Simulation summary

[RPBE//r2SCAN+rVV10] I adsorbed on clean Cu(111), coverage 6.1 nm⁻², reaction I(g) → I(surface), lateral cell area of 0.66 nm² (remark: r2SCAN+rVV10 missed its lab check): mean energy of reaction for building up this coverage from zero = -2.10 eV
[rev-vdW-DF2//r2SCAN+rVV10] β-Si3N4(0001) with surface densities of 6.0 nm⁻² NH2 and 6.0 nm⁻² NH, following replacement of 0.7 nm⁻² NH2 with F, reaction NH2(surface) + 1/2 F2(g) → F(surface) + 1/2 N2(g) + H2(g), lateral cell area of 1.50 nm² (remark: not checked against measurements): mean energy of reaction for building up this coverage from zero = -2.81 eV
[r2SCAN+rVV10] α-cristobalite SiO2(101) with 4.9 F per nm², after adsorbing 0.6 HF per nm², reaction HF(g) → HF(surface, split or whole), 1.63 nm² cell (remark: not checked against measurements; a rebuilt layer, which a real surface needn't reach): mean energy of reaction for building up this coverage from zero = -0.48 eV
[HSE06//r2SCAN+rVV10] hydroxylated m-HfO2(001) [7.6 bridging OH nm⁻², 7.6 OH nm⁻² → F], reaction OH(surface) + 1/2 F2(g) → F(surface) + 1/2 O2(g) + 1/2 H2(g), lateral cell area of 1.05 nm² (remark: not checked against measurements): mean energy of reaction for building up this coverage from zero = -0.69 eV
[r2SCAN+rVV10] monolayer Cl-terminated Si(111) (one Cl per top Si atom) after uptake of a further 10.4 Cl atoms per nm², reaction Cl(g) → Cl(surface), lateral cell area of 1.15 nm² (remark: this method missed its lab check on metals; a rebuilt layer, which a real surface needn't reach): mean energy of reaction for building up this coverage from zero = -2.80 eV
[RPBE//r2SCAN+rVV10] InGaZnO4 (amorphous, initially bare) after 2-for-1 substitution of Cl for O at 7.7 O sites per square nanometer, reaction O(surface) + Cl2(g) → 2 Cl(surface) + 1/2 O2(g), lateral cell area of 1.16 nm² (remark: not checked against measurements; a rebuilt layer, which a real surface needn't reach; one patch of a glass that a learned potential made): mean energy of reaction for building up this coverage from zero = -0.83 eV
[r2SCAN+rVV10] Mo(110) precovered with 0.5 ML O in threefold hollow sites (2×1), with 7.2 F/nm² then adsorbed, reaction 1/2 F2(g) → F(surface), lateral cell area of 1.12 nm² (remark: this method missed its lab check; a rebuilt layer, which a real surface needn't reach): mean energy of reaction for building up this coverage from zero = -4.04 eV, average ΔE of reaction over the coverage range from 3.6 per nm² to the present coverage = -3.98 eV
[RPBE//r2SCAN+rVV10] initially bare Al(110), after adsorbing 2.2 H per nm², reaction 1/2 H2(g) → H(surface), 0.90 nm² cell (remark: r2SCAN+rVV10 missed its lab check): mean energy of reaction for building up this coverage from zero = 0.15 eV, average ΔE of reaction over the coverage range from 1.1 per nm² to the present coverage = 0.15 eV